Computed values

PdPtGe4 in Pnc2 was studied in r²SCAN, where its shortest Pd–Ge distance equals 2.50 Å and its shortest Pt–Ge distance equals 2.50 Å.
C7H8Cu2N16 in P-1 was studied in r2SCAN+rVV10, where its shortest C–H distance equals 1.08 Å, its dNN(N–N) equals 1.14 Å, its shortest C–N distance equals 1.34 Å and its shortest Cu–N distance equals 1.93 Å.
Within r²SCAN, Y3Ni4Zn2 in Amm2 is found to have a dNN(Ni–Ni) of 2.44 Å, a shortest Ni–Zn distance of 2.49 Å and a shortest Y–Ni distance of 2.77 Å.
Within r2SCAN+rVV10, Fr4Ag3Cl10 in I4/mmm is found to have a shortest Ag–Cl distance of 2.56 Å and a shortest Fr–Cl distance of 3.53 Å.
Within r²SCAN, UCrGa2 in P21/m is found to have a shortest U–Cr distance of 2.06 Å and a dNN(Ga–Ga) of 2.62 Å.
Within r²SCAN, ordered Ba0.05Sr0.75Ca0.2 in P4/mmm is found to have a shortest Sr–Ca distance of 4.21 Å, a dNN(Sr–Sr) of 4.21 Å and a shortest Ba–Sr distance of 4.25 Å.
EuYb2SbBr3 in P4/mmm was studied in r2SCAN+rVV10, where its shortest Eu–Br distance equals 3.02 Å, its shortest Yb–Br distance equals 3.02 Å and its shortest Yb–Sb distance equals 3.02 Å.
Within r²SCAN, Ca2AlGeAs in P21/m is found to have a shortest Al–As distance of 2.53 Å, a shortest Al–Ge distance of 2.58 Å and a shortest Ca–As distance of 2.92 Å.
Within r²SCAN, LiPdRhF6 in P-31c is found to have a shortest Rh–F distance of 1.98 Å, a shortest Li–F distance of 2.00 Å and a shortest Pd–F distance of 2.18 Å.
KZn2UCl8 in R-3 was studied in r2SCAN+U, where its shortest Zn–Cl distance equals 2.18 Å, its shortest U–Cl distance equals 2.79 Å and its shortest K–Cl distance equals 3.68 Å.
Within r2SCAN+rVV10, HgAl2Br8 in C2/m is found to have a shortest Al–Br distance of 2.26 Å and a shortest Hg–Br distance of 2.79 Å.
Within r2SCAN+rVV10, HfGeSe4 in Cmc21 is found to have a dNN(Se–Se) of 2.36 Å, a shortest Ge–Se distance of 2.46 Å and a shortest Hf–Se distance of 2.73 Å.
NaCl-type thallium bromide was studied in r2SCAN+rVV10, where its shortest Tl–Br distance equals 3.30 Å.
HoNi4P2 in P42/mnm was studied in r²SCAN, where its shortest Ni–P distance equals 2.29 Å and its shortest Ho–P distance equals 2.78 Å.
Within r2SCAN+rVV10, CsLaTeCl2 in Cmcm is found to have a shortest La–Cl distance of 2.74 Å, a shortest La–Te distance of 3.26 Å and a shortest Cs–Cl distance of 3.40 Å.
Within r²SCAN, CuAu4Zn2Ge in R-3m is found to have a shortest Au–Zn distance of 2.66 Å, a shortest Cu–Au distance of 2.71 Å and a shortest Au–Ge distance of 2.76 Å.
FeCoSb6 in C2/m was studied in r²SCAN, where its shortest Co–Sb distance equals 2.53 Å and its shortest Fe–Sb distance equals 2.56 Å.
Within r2SCAN+rVV10, CrAsF in Pc is found to have a shortest Cr–F distance of 1.93 Å, a dNN(As–As) of 2.48 Å and a shortest Cr–As distance of 2.49 Å.
Within r²SCAN, Ca2Ag3Sn4 in Fmmm is found to have a shortest Ag–Sn distance of 2.87 Å and a shortest Ca–Sn distance of 3.29 Å.
Within r2SCAN+rVV10, NaY3Te4 in Cmmm is found to have a shortest Na–Te distance of 3.08 Å and a shortest Y–Te distance of 3.08 Å.
Within r²SCAN, Gd3Ag2Al7 in R-3m is found to have a shortest Ag–Al distance of 2.68 Å, a dNN(Al–Al) of 2.72 Å, a shortest Gd–Al distance of 3.19 Å and a shortest Gd–Ag distance of 3.21 Å.
Pt8InAl2 in C2/m was studied in r²SCAN, where its shortest Pt–Al distance equals 2.56 Å and its shortest Pt–In distance equals 2.67 Å.
W2Cr3Fe in R-3m was studied in r²SCAN, where its dNN(Cr–Cr) equals 2.36 Å, its shortest Cr–Fe distance equals 2.42 Å and its shortest W–Fe distance equals 2.77 Å.
Within r²SCAN, VW7 in R-3m is found to have a shortest V–W distance of 2.71 Å.
Within r²SCAN, Zr3Ir in Cmcm is found to have a shortest Zr–Ir distance of 2.69 Å.
Within r2SCAN+rVV10, RbAgCdBr4 in P21/m is found to have a shortest Cd–Br distance of 2.57 Å, a shortest Ag–Br distance of 2.64 Å and a shortest Rb–Br distance of 3.36 Å.
Within r²SCAN, ErWO4Br in P-1 is found to have a shortest W–O distance of 1.76 Å, a shortest Er–O distance of 2.21 Å and a shortest Er–Br distance of 2.87 Å.
Within r2SCAN+rVV10, La6SbAs2Se3 in C2/m is found to have a shortest La–As distance of 3.03 Å, a shortest La–Se distance of 3.05 Å and a shortest La–Sb distance of 3.15 Å.
Ra3SrBi2O9 in P-3m1 was studied in r²SCAN, where its shortest Bi–O distance equals 2.04 Å, its shortest Sr–O distance equals 2.37 Å and its shortest Ra–O distance equals 3.05 Å.
Sr2RhO3 in Immm was studied in r²SCAN, where its shortest Rh–O distance equals 1.92 Å and its shortest Sr–O distance equals 2.47 Å.
RbScVCl6 in P-31c was studied in r2SCAN+U+rVV10, where its shortest Sc–Cl distance equals 2.49 Å, its shortest V–Cl distance equals 2.49 Å and its shortest Rb–Cl distance equals 3.23 Å.
Within r²SCAN, Cu3Sn4 in C2/m is found to have a shortest Cu–Sn distance of 2.65 Å and a dNN(Cu–Cu) of 2.68 Å.